Task: estimate the HSE06 on r2SCAN geometries result for an O atom (bonded to 2 In and 1 Ga at 1.85 to 2.12 Å) in amorphous indium gallium zinc oxide with an atomic ratio of In:Ga:Zn = 3:1:2 (defect-free, melt-quenched sample 1) (remark: such values missed their lab check; a learned potential made the glass).
Answer: NQCC C_Q for ¹⁷O 5.26 MHz

Q: What does LAK on r2SCAN geometries give for an O atom (bonded to 1 In and 2 Ga; 3.23 Å from the defect) at an O vacancy holding one H (charge -1; as H on metal; the missing O was bonded to 1 In and 2 Ga; nearest metals Ga at 1.5 Å, Ga at 1.7 Å, In at 2.7 Å, Zn at 3.1 Å and In at 3.5 Å) in amorphous indium gallium zinc oxide with an atomic ratio of In:Ga:Zn = 1:3:2 (remark: such values missed their lab check; a learned potential made the glass; metals trap two of the electrons, and in HSE06 such forms are almost never as stable as charge +1)?
A: The NQCC C_Q for ¹⁷O is 5.66 MHz.

Q: What does HSE06 on r2SCAN geometries give for an O atom (bonded to 1 In, 1 Ga and 1 Zn; 3.69 Å from the defect) at interstitial H (charge -1; as a hydroxyl; nearest metals Ga at 2.5 Å, Zn at 2.5 Å, In at 2.6 Å, In at 2.6 Å and Zn at 3.3 Å) in amorphous InGaZnO4 quenched at 3 K/ps (remark: such values missed their lab check; a learned potential made the glass; it may ionize in a larger cell; metals trap two of the electrons, and in HSE06 such forms are almost never as stable as charge +1)?
A: The NQCC C_Q for ¹⁷O is 4.45 MHz.

Task: estimate the HSE06 on r2SCAN geometries result for an O atom (bonded to 2 In and 1 Ga; 3.38 Å from the defect) at interstitial H (charge +1; as a hydroxyl; nearest metals In at 2.6 Å, In at 2.8 Å, In at 2.8 Å, In at 3.0 Å and Ga at 3.1 Å) in amorphous indium gallium zinc oxide with an atomic ratio of In:Ga:Zn = 2:1:1 (remark: such values missed their lab check; a learned potential made the glass).
Answer: NQCC C_Q for ¹⁷O 5.93 MHz